Relaxed structures from a DFT study of these cases:
- the reaction Co* + Cl* + C2H6(g) → Co(C2H5)* + HCl(g) at the added Co atom (originally bonded to 4 Cl) on CoCl2(10-14) with one added CoCl2 unit
- the reaction Co(C2H5)* + Cl* → CoCl(C2H5)(g) at the added Co atom (originally bonded to 4 Cl) on CoCl2(10-14) with one added CoCl2 unit
- the reaction Co* + 2 Cl* → CoCl2(g) at the added Co atom (originally bonded to 4 Cl) on CoCl2(10-14) with one added CoCl2 unit
- the reaction Co* + 2 Cl* + C2H6(g) → CoCl(C2H5)(g) + HCl(g) at the added Co atom (originally bonded to 4 Cl) on CoCl2(10-14) with one added CoCl2 unit
- the etch reaction CoCl2(s) + C2H6(g) → CoCl(C2H5)(g) + HCl(g) of bulk CoCl2 (R-3m)
- the added Co atom (originally bonded to 4 Cl) carrying 1 C2H5 (the surface has 1 Cl fewer) on CoCl2(10-14) with one added CoCl2 unit

They can include metastable forms and reference structures, such as a clean host or a free molecule. Learned potentials proposed many of the starting structures, and made any amorphous part.

A slab (C2Cl49Co25H5, net moment 75 μB), relaxed in r2SCAN+rVV10 with the first 18 atoms held:
81
Lattice="12.6963 0 0 4.9352 11.6979 0 0 0 30" pbc="T T F"
Cl 12.586 0.162 6.004
Cl 2.826 2.115 6
Cl 5.766 4.064 6.002
Cl 8.706 6.013 6.003
Cl 11.646 7.96 6.004
Cl 14.584 9.909 6.005
Cl 7.898 0.851 6.411
Cl 10.836 2.801 6.411
Cl 13.774 4.753 6.413
Cl 4.016 6.702 6.414
Cl 6.955 8.65 6.414
Cl 9.894 10.598 6.411
Co 10.335 0.365 6.519
Co 13.272 2.317 6.518
Co 3.514 4.268 6.518
Co 6.454 6.216 6.52
Co 9.395 8.165 6.52
Co 12.332 10.114 6.519
Co 7.791 1.011 8.82
Co 10.729 2.96 8.82
Co 13.667 4.915 8.825
Co 3.91 6.859 8.838
Co 6.846 8.812 8.824
Co 9.79 10.758 8.82
Cl 10.194 0.573 8.857
Cl 5.406 1.412 8.868
Cl 13.132 2.529 8.853
Cl 8.347 3.364 8.869
Cl 3.373 4.479 8.855
Cl 11.286 5.315 8.876
Cl 6.313 6.43 8.856
Cl 14.229 7.267 8.9
Cl 9.255 8.377 8.854
Cl 4.458 9.208 8.898
Cl 12.197 10.324 8.857
Cl 7.405 11.16 8.873
Cl 7.723 1.109 11.257
Co 5.347 1.511 11.313
Cl 2.948 1.947 11.301
Cl 10.665 3.054 11.26
Co 8.28 3.457 11.313
Cl 5.879 3.893 11.3
Cl 13.601 4.992 11.271
Co 11.216 5.397 11.323
Cl 8.813 5.838 11.306
Cl 3.855 6.942 11.294
Co 14.156 7.343 11.346
Cl 11.746 7.773 11.316
Cl 6.802 8.903 11.268
Co 4.417 9.305 11.342
Cl 9.729 10.855 11.262
Co 7.355 11.257 11.319
Cl 4.961 11.693 11.305
Cl 14.728 9.687 11.454
Co 12.584 0.195 13.645
Co 2.81 2.143 13.642
Co 5.747 4.089 13.641
Co 8.687 6.034 13.648
Cl 5.255 1.656 13.729
Cl 8.184 3.594 13.727
Cl 11.1 5.528 13.742
Co 11.616 7.974 13.658
Cl 7.276 11.42 13.735
Cl 13.988 7.403 13.776
Cl 4.433 9.484 13.768
Cl 10.242 0.48 13.885
Co 14.73 9.695 13.917
Cl 12.263 10.241 13.926
Cl 13.251 2.328 14.189
Cl 3.497 4.287 14.164
Cl 6.444 6.234 14.174
Cl 9.39 8.185 14.194
Co 13.488 11.603 15.554
H 7.185 1.92 15.938
Cl 14.699 9.781 16.255
H 9.561 2.611 16.49
C 7.802 1.335 16.63
C 8.905 2.179 17.252
H 7.14 0.895 17.385
H 8.501 3.015 17.837
H 9.531 1.594 17.931

A slab (C2Cl49Co25H5, net moment 75 μB), relaxed in r2SCAN+rVV10 with the first 18 atoms held:
81
Lattice="12.6963 0 0 4.9352 11.6979 0 0 0 30" pbc="T T F"
Cl 12.586 0.162 6.004
Cl 2.826 2.115 6
Cl 5.766 4.064 6.002
Cl 8.706 6.013 6.003
Cl 11.646 7.96 6.004
Cl 14.584 9.909 6.005
Cl 7.898 0.851 6.411
Cl 10.836 2.801 6.411
Cl 13.774 4.753 6.413
Cl 4.016 6.702 6.414
Cl 6.955 8.65 6.414
Cl 9.894 10.598 6.411
Co 10.335 0.365 6.519
Co 13.272 2.317 6.518
Co 3.514 4.268 6.518
Co 6.454 6.216 6.52
Co 9.395 8.165 6.52
Co 12.332 10.114 6.519
Co 7.791 1.011 8.819
Co 10.729 2.96 8.82
Co 13.666 4.915 8.825
Co 3.911 6.859 8.838
Co 6.847 8.812 8.824
Co 9.791 10.759 8.82
Cl 10.194 0.573 8.857
Cl 5.406 1.413 8.868
Cl 13.133 2.53 8.853
Cl 8.347 3.364 8.869
Cl 3.373 4.48 8.855
Cl 11.286 5.315 8.877
Cl 6.313 6.43 8.856
Cl 14.229 7.267 8.9
Cl 9.255 8.377 8.854
Cl 4.459 9.208 8.898
Cl 12.197 10.324 8.857
Cl 7.406 11.161 8.873
Cl 7.723 1.109 11.257
Co 5.347 1.511 11.313
Cl 2.948 1.946 11.3
Cl 10.665 3.054 11.26
Co 8.281 3.457 11.313
Cl 5.879 3.893 11.299
Cl 13.601 4.991 11.271
Co 11.216 5.398 11.323
Cl 8.813 5.839 11.306
Cl 3.856 6.942 11.294
Co 14.157 7.343 11.347
Cl 11.747 7.774 11.317
Cl 6.802 8.903 11.268
Co 4.417 9.306 11.342
Cl 9.73 10.856 11.261
Co 7.355 11.257 11.319
Cl 4.961 11.694 11.305
Cl 14.728 9.686 11.454
Co 12.583 0.195 13.645
Co 2.809 2.143 13.641
Co 5.746 4.091 13.639
Co 8.687 6.035 13.647
Cl 5.253 1.657 13.728
Cl 8.183 3.595 13.726
Cl 11.1 5.528 13.742
Co 11.616 7.975 13.658
Cl 7.276 11.42 13.736
Cl 13.988 7.403 13.778
Cl 4.431 9.485 13.769
Cl 10.242 0.482 13.884
Co 14.73 9.696 13.917
Cl 12.265 10.242 13.928
Cl 13.251 2.328 14.189
Cl 3.496 4.288 14.163
Cl 6.444 6.235 14.173
Cl 9.391 8.186 14.194
Co 13.49 11.605 15.556
H 7.178 1.918 15.937
Cl 14.7 9.781 16.257
H 9.566 2.61 16.466
C 7.805 1.341 16.628
C 8.908 2.195 17.235
H 7.152 0.903 17.391
H 8.504 3.044 17.8
H 9.53 1.622 17.926

A slab (C2Cl49Co25H5, net moment 75 μB), relaxed in r2SCAN+rVV10 with the first 18 atoms held:
81
Lattice="12.6963 0 0 4.9352 11.6979 0 0 0 30" pbc="T T F"
Cl 12.586 0.162 6.004
Cl 2.826 2.115 6
Cl 5.766 4.064 6.002
Cl 8.706 6.013 6.003
Cl 11.646 7.96 6.004
Cl 14.584 9.909 6.005
Cl 7.898 0.851 6.411
Cl 10.836 2.801 6.411
Cl 13.774 4.753 6.413
Cl 4.016 6.702 6.414
Cl 6.955 8.65 6.414
Cl 9.894 10.598 6.411
Co 10.335 0.365 6.519
Co 13.272 2.317 6.518
Co 3.514 4.268 6.518
Co 6.454 6.216 6.52
Co 9.395 8.165 6.52
Co 12.332 10.114 6.519
Co 7.795 1.007 8.82
Co 10.731 2.959 8.819
Co 13.668 4.918 8.828
Co 3.907 6.864 8.841
Co 6.841 8.813 8.824
Co 9.795 10.755 8.819
Cl 10.196 0.571 8.857
Cl 5.413 1.412 8.866
Cl 13.135 2.53 8.852
Cl 8.349 3.361 8.868
Cl 3.374 4.482 8.856
Cl 11.287 5.31 8.875
Cl 6.308 6.431 8.857
Cl 14.23 7.268 8.912
Cl 9.25 8.376 8.853
Cl 4.452 9.213 8.901
Cl 12.199 10.322 8.856
Cl 7.411 11.161 8.866
Cl 0.032 0.006 11.281
Cl 7.729 1.107 11.261
Co 5.352 1.509 11.307
Cl 2.951 1.945 11.295
Cl 10.663 3.05 11.262
Co 8.28 3.456 11.31
Cl 5.88 3.891 11.296
Cl 13.602 4.989 11.275
Co 11.217 5.396 11.322
Cl 8.809 5.833 11.292
Cl 3.853 6.955 11.302
Cl 11.747 7.764 11.295
Cl 6.792 8.908 11.266
Co 4.4 9.317 11.348
Cl 9.738 10.853 11.258
Co 7.364 11.253 11.306
Co 14.157 7.343 11.372
Cl 14.707 9.701 11.479
Co 12.644 0.204 13.611
Co 2.852 2.152 13.636
Co 5.766 4.105 13.635
Co 8.696 6.06 13.629
Co 11.623 8.011 13.625
Cl 5.26 1.658 13.723
Cl 8.183 3.603 13.729
Cl 11.091 5.536 13.737
Cl 7.299 11.412 13.721
Cl 13.997 7.402 13.793
Cl 4.398 9.526 13.762
Cl 10.314 0.534 13.936
Co 14.622 9.77 13.954
Cl 12.291 10.176 14.021
Cl 13.297 2.329 14.205
Cl 3.52 4.3 14.168
Cl 6.451 6.251 14.164
Cl 9.379 8.205 14.158
H 7.369 1.467 15.637
Co 9.903 0.291 16.222
Cl 14.862 9.744 16.33
C 7.502 1.615 16.712
H 9.435 2.643 16.695
H 6.935 2.518 16.973
C 8.968 1.736 17.1
H 7.02 0.775 17.217
H 9.119 1.72 18.183

A slab (C2Cl49Co25H5, net moment 73 μB), relaxed in r2SCAN+rVV10 with the first 18 atoms held:
81
Lattice="12.6963 0 0 4.9352 11.6979 0 0 0 30" pbc="T T F"
Cl 12.586 0.162 6.004
Cl 2.826 2.115 6
Cl 5.766 4.064 6.002
Cl 8.706 6.013 6.003
Cl 11.646 7.96 6.004
Cl 14.584 9.909 6.005
Cl 7.898 0.851 6.411
Cl 10.836 2.801 6.411
Cl 13.774 4.753 6.413
Cl 4.016 6.702 6.414
Cl 6.955 8.65 6.414
Cl 9.894 10.598 6.411
Co 10.335 0.365 6.519
Co 13.272 2.317 6.518
Co 3.514 4.268 6.518
Co 6.454 6.216 6.52
Co 9.395 8.165 6.52
Co 12.332 10.114 6.519
Co 7.801 1.009 8.825
Co 10.731 2.975 8.82
Co 13.675 4.914 8.829
Co 3.913 6.852 8.836
Co 6.845 8.801 8.829
Cl 12.187 10.323 8.847
Co 9.776 10.758 8.806
Cl 10.205 0.584 8.85
Cl 5.416 1.423 8.87
Cl 13.144 2.536 8.853
Cl 8.338 3.364 8.909
Cl 3.384 4.473 8.863
Cl 11.295 5.327 8.884
Cl 6.31 6.415 8.865
Cl 14.23 7.265 8.885
Cl 9.243 8.366 8.85
Cl 4.463 9.204 8.892
Cl 7.389 11.156 8.879
Cl 10.716 3.06 11.244
Cl 9.706 10.802 11.221
Cl 7.76 1.06 11.256
Co 5.366 1.479 11.277
Cl 13.618 5.025 11.286
Co 11.236 5.419 11.333
Cl 8.84 5.841 11.344
Cl 3.835 6.955 11.295
Co 14.156 7.375 11.328
Cl 11.764 7.82 11.313
Cl 6.778 8.896 11.285
Co 4.4 9.294 11.335
Cl 14.691 9.758 11.323
Co 7.332 11.24 11.326
Cl 4.93 11.678 11.321
Cl 2.958 1.915 11.353
Co 8.311 3.445 11.356
Cl 5.929 3.788 11.622
Co 11.551 7.997 13.64
Co 12.506 0.18 13.654
Cl 5.19 1.257 13.666
Co 2.688 2.032 13.678
Cl 8.463 3.517 13.722
Co 8.723 5.952 13.697
Co 14.561 9.947 13.659
Cl 11.183 5.588 13.763
Cl 14.013 7.587 13.766
Cl 4.28 9.454 13.764
Cl 7.167 11.365 13.798
Cl 13.144 2.343 14.142
Cl 10.258 0.382 14.221
Co 5.962 3.727 14.184
Cl 9.326 8.177 14.177
Cl 12.266 10.226 14.23
Cl 3.605 3.968 14.428
Cl 6.545 6.01 14.397
Co 6.382 0.521 15.421
H 9.558 10.439 15.847
Cl 6.538 2.678 16.212
C 9.943 11.302 16.384
H 4.234 0.299 16.705
H 12.058 11.592 16.875
C 11.095 11.096 17.293
H 11.404 10.056 17.397
H 11.003 11.59 18.259

A slab (C2Cl49Co25H5, net moment 71 μB), relaxed in r2SCAN+rVV10 with the first 18 atoms held:
81
Lattice="12.6963 0 0 4.9352 11.6979 0 0 0 30" pbc="T T F"
Cl 12.586 0.162 6.004
Cl 2.826 2.115 6
Cl 5.766 4.064 6.002
Cl 8.706 6.013 6.003
Cl 11.646 7.96 6.004
Cl 14.584 9.909 6.005
Cl 7.898 0.851 6.411
Cl 10.836 2.801 6.411
Cl 13.774 4.753 6.413
Cl 4.016 6.702 6.414
Cl 6.955 8.65 6.414
Cl 9.894 10.598 6.411
Co 10.335 0.365 6.519
Co 13.272 2.317 6.518
Co 3.514 4.268 6.518
Co 6.454 6.216 6.52
Co 9.395 8.165 6.52
Co 12.332 10.114 6.519
Co 7.79 1.014 8.811
Co 10.728 2.958 8.817
Co 13.669 4.913 8.828
Co 3.912 6.859 8.847
Co 6.846 8.812 8.828
Co 9.789 10.761 8.816
Cl 10.193 0.573 8.856
Cl 5.405 1.417 8.861
Cl 13.133 2.528 8.853
Cl 8.346 3.368 8.865
Cl 3.376 4.478 8.856
Cl 11.286 5.309 8.874
Cl 6.314 6.429 8.857
Cl 14.234 7.26 8.911
Cl 9.252 8.378 8.854
Cl 4.464 9.204 8.913
Cl 12.195 10.326 8.856
Cl 7.405 11.162 8.874
Cl 7.724 1.118 11.245
Cl 0.037 0.003 11.299
Co 5.351 1.517 11.305
Cl 2.959 1.958 11.301
Cl 10.655 3.048 11.257
Co 8.277 3.46 11.31
Cl 5.879 3.9 11.296
Cl 13.601 4.983 11.276
Co 11.216 5.386 11.319
Cl 8.804 5.833 11.312
Cl 3.861 6.936 11.311
Cl 11.736 7.755 11.3
Cl 6.809 8.907 11.278
Cl 9.732 10.863 11.254
Co 7.36 11.262 11.322
Co 14.158 7.335 11.369
Co 4.426 9.301 11.371
Cl 14.741 9.673 11.436
Co 12.51 0.181 13.626
Co 2.764 2.119 13.634
Co 5.723 4.093 13.629
Co 11.632 7.97 13.637
Cl 5.278 1.661 13.729
Cl 8.169 3.583 13.746
Cl 11.092 5.505 13.73
Co 8.688 6.027 13.651
Cl 12.227 10.27 13.729
Cl 7.292 11.429 13.735
Cl 10.175 0.525 13.798
Cl 13.962 7.413 13.798
Cl 4.424 9.518 13.796
Co 14.662 9.771 13.889
Cl 13.209 2.293 14.207
Cl 3.473 4.252 14.179
Cl 6.437 6.227 14.18
Cl 9.414 8.166 14.223
Co 13.377 11.5 15.247
H 6.094 0.105 16.128
Cl 14.663 9.852 16.211
H 8.859 1.121 16.258
C 11.998 11.57 16.564
H 7.468 1.996 16.847
C 7.925 1.012 16.955
H 11.989 10.707 17.221
H 8.415 0.9 17.921

A slab (C2Cl49Co25H5, net moment 73 μB), relaxed in r2SCAN+rVV10 with the first 18 atoms held:
81
Lattice="12.6963 0 0 4.9352 11.6979 0 0 0 30" pbc="T T F"
Cl 12.586 0.162 6.004
Cl 2.826 2.115 6
Cl 5.766 4.064 6.002
Cl 8.706 6.013 6.003
Cl 11.646 7.96 6.004
Cl 14.584 9.909 6.005
Cl 7.898 0.851 6.411
Cl 10.836 2.801 6.411
Cl 13.774 4.753 6.413
Cl 4.016 6.702 6.414
Cl 6.955 8.65 6.414
Cl 9.894 10.598 6.411
Co 10.335 0.365 6.519
Co 13.272 2.317 6.518
Co 3.514 4.268 6.518
Co 6.454 6.216 6.52
Co 9.395 8.165 6.52
Co 12.332 10.114 6.519
Co 7.791 1.012 8.812
Co 10.73 2.956 8.817
Co 13.668 4.917 8.828
Co 3.911 6.859 8.849
Co 6.846 8.81 8.828
Co 9.79 10.759 8.815
Cl 10.195 0.572 8.856
Cl 5.403 1.416 8.859
Cl 13.135 2.529 8.853
Cl 8.345 3.366 8.864
Cl 3.374 4.48 8.856
Cl 11.285 5.309 8.879
Cl 6.314 6.427 8.857
Cl 14.231 7.263 8.918
Cl 9.253 8.376 8.854
Cl 4.465 9.201 8.917
Cl 12.197 10.326 8.856
Cl 7.405 11.159 8.873
Cl 7.72 1.115 11.243
Cl 0.041 0.001 11.304
Co 5.345 1.519 11.296
Cl 2.955 1.957 11.304
Cl 10.655 3.042 11.253
Co 8.275 3.455 11.307
Cl 5.877 3.899 11.298
Cl 13.601 4.985 11.279
Co 11.216 5.379 11.325
Cl 8.801 5.826 11.316
Cl 3.859 6.935 11.315
Cl 11.727 7.755 11.313
Cl 6.811 8.902 11.278
Cl 9.735 10.863 11.251
Co 7.361 11.259 11.318
Co 14.154 7.338 11.376
Co 4.429 9.296 11.377
Cl 14.743 9.673 11.442
Co 12.539 0.171 13.637
Co 2.793 2.119 13.642
Co 5.742 4.102 13.631
Co 11.657 7.997 13.644
Cl 5.275 1.661 13.725
Cl 8.17 3.568 13.746
Cl 11.094 5.483 13.73
Co 8.718 6.023 13.658
Cl 7.308 11.417 13.726
Cl 10.204 0.544 13.79
Cl 13.953 7.415 13.813
Cl 4.44 9.516 13.807
Cl 12.2 10.304 13.755
Co 14.686 9.774 13.88
Cl 13.243 2.28 14.232
Cl 3.497 4.261 14.187
Cl 6.47 6.23 14.19
Cl 9.447 8.154 14.259
Co 13.439 11.479 15.216
H 6.194 0.279 16.106
Cl 14.685 9.832 16.232
H 9.01 1.118 16.273
C 12.077 11.687 16.552
H 7.673 2.08 16.844
C 8.076 1.073 16.951
H 12.017 10.821 17.202
H 8.537 0.921 17.926

A slab (C2Cl49Co25H5, net moment 73 μB), relaxed in r2SCAN+rVV10 with the first 18 atoms held:
81
Lattice="12.6963 0 0 4.9352 11.6979 0 0 0 30" pbc="T T F"
Cl 12.586 0.162 6.004
Cl 2.826 2.115 6
Cl 5.766 4.064 6.002
Cl 8.706 6.013 6.003
Cl 11.646 7.96 6.004
Cl 14.584 9.909 6.005
Cl 7.898 0.851 6.411
Cl 10.836 2.801 6.411
Cl 13.774 4.753 6.413
Cl 4.016 6.702 6.414
Cl 6.955 8.65 6.414
Cl 9.894 10.598 6.411
Co 10.335 0.365 6.519
Co 13.272 2.317 6.518
Co 3.514 4.268 6.518
Co 6.454 6.216 6.52
Co 9.395 8.165 6.52
Co 12.332 10.114 6.519
Co 7.797 1.005 8.817
Co 10.731 2.957 8.821
Co 13.665 4.919 8.828
Co 3.908 6.862 8.845
Co 6.844 8.813 8.824
Co 9.794 10.755 8.816
Cl 10.198 0.571 8.858
Cl 5.412 1.413 8.856
Cl 13.132 2.53 8.853
Cl 8.349 3.361 8.868
Cl 3.372 4.481 8.855
Cl 11.282 5.311 8.883
Cl 6.312 6.43 8.856
Cl 14.228 7.267 8.915
Cl 9.253 8.375 8.853
Cl 4.459 9.208 8.908
Cl 12.199 10.322 8.857
Cl 7.409 11.162 8.869
Cl 0.035 0.004 11.314
Cl 7.727 1.106 11.256
Co 5.349 1.513 11.287
Cl 2.952 1.954 11.288
Cl 10.656 3.044 11.265
Co 8.278 3.45 11.309
Cl 5.879 3.896 11.285
Cl 13.597 4.988 11.275
Co 11.214 5.391 11.329
Cl 8.802 5.827 11.313
Cl 3.857 6.941 11.303
Cl 11.734 7.768 11.326
Cl 6.811 8.907 11.265
Cl 9.739 10.859 11.254
Co 7.362 11.26 11.31
Co 14.153 7.347 11.372
Co 4.42 9.306 11.36
Cl 14.732 9.686 11.47
Co 2.802 2.139 13.624
Co 5.746 4.118 13.615
Co 8.713 6.049 13.649
Co 12.6 0.154 13.655
Cl 5.255 1.666 13.703
Cl 8.164 3.58 13.744
Cl 11.089 5.506 13.741
Co 11.66 8.004 13.664
Cl 7.314 11.419 13.729
Cl 13.974 7.38 13.797
Cl 4.472 9.483 13.773
Co 14.722 9.724 13.923
Cl 10.26 0.478 13.955
Cl 12.267 10.256 13.972
Cl 13.256 2.295 14.211
Cl 3.503 4.28 14.175
Cl 6.464 6.247 14.175
Cl 9.43 8.181 14.238
H 7.995 1.127 15.432
Co 13.789 11.319 15.609
H 6.434 1.202 16.137
Cl 14.877 9.572 16.29
C 7.462 1.055 16.466
H 7.851 1.929 16.987
H 11.842 10.725 17.11
C 12.64 11.458 17.141
H 13.198 11.464 18.073

A slab (C2Cl49Co25H5, net moment 75 μB), relaxed in r2SCAN+rVV10 with the first 18 atoms held:
81
Lattice="12.6963 0 0 4.9352 11.6979 0 0 0 30" pbc="T T F"
Cl 12.586 0.162 6.004
Cl 2.826 2.115 6
Cl 5.766 4.064 6.002
Cl 8.706 6.013 6.003
Cl 11.646 7.96 6.004
Cl 14.584 9.909 6.005
Cl 7.898 0.851 6.411
Cl 10.836 2.801 6.411
Cl 13.774 4.753 6.413
Cl 4.016 6.702 6.414
Cl 6.955 8.65 6.414
Cl 9.894 10.598 6.411
Co 10.335 0.365 6.519
Co 13.272 2.317 6.518
Co 3.514 4.268 6.518
Co 6.454 6.216 6.52
Co 9.395 8.165 6.52
Co 12.332 10.114 6.519
Co 7.792 1.011 8.82
Co 10.729 2.96 8.82
Co 13.667 4.916 8.825
Co 3.911 6.859 8.839
Co 6.847 8.812 8.824
Co 9.791 10.759 8.82
Cl 10.194 0.573 8.857
Cl 5.408 1.413 8.869
Cl 13.133 2.53 8.853
Cl 8.347 3.365 8.87
Cl 3.373 4.48 8.855
Cl 11.286 5.314 8.877
Cl 6.313 6.429 8.857
Cl 14.23 7.267 8.901
Cl 9.254 8.377 8.854
Cl 4.461 9.208 8.898
Cl 12.197 10.324 8.857
Cl 7.408 11.161 8.874
Cl 7.724 1.111 11.258
Co 5.348 1.512 11.314
Cl 2.948 1.947 11.302
Cl 10.663 3.053 11.261
Co 8.28 3.459 11.314
Cl 5.88 3.894 11.302
Cl 13.601 4.991 11.271
Co 11.217 5.397 11.324
Cl 8.814 5.839 11.305
Cl 3.857 6.943 11.295
Co 14.157 7.342 11.347
Cl 11.748 7.774 11.314
Cl 6.803 8.903 11.269
Co 4.418 9.306 11.342
Cl 9.731 10.857 11.262
Co 7.356 11.257 11.32
Cl 4.962 11.692 11.303
Cl 14.729 9.686 11.452
Co 12.584 0.195 13.643
Co 2.811 2.141 13.644
Co 5.747 4.09 13.642
Co 8.686 6.036 13.647
Cl 5.256 1.656 13.731
Cl 8.183 3.597 13.731
Cl 11.1 5.529 13.741
Co 11.616 7.977 13.655
Cl 7.275 11.42 13.736
Cl 13.989 7.405 13.777
Cl 4.43 9.487 13.771
Cl 10.243 0.486 13.868
Co 14.728 9.697 13.916
Cl 12.263 10.246 13.913
Cl 13.252 2.327 14.189
Cl 3.497 4.287 14.165
Cl 6.441 6.237 14.17
Cl 9.39 8.187 14.193
Co 13.48 11.616 15.532
H 7.165 1.949 16.01
Cl 14.686 9.793 16.255
H 9.563 2.596 16.506
C 7.802 1.324 16.645
C 8.94 2.12 17.268
H 7.166 0.85 17.402
H 9.592 1.488 17.877
H 8.571 2.917 17.925
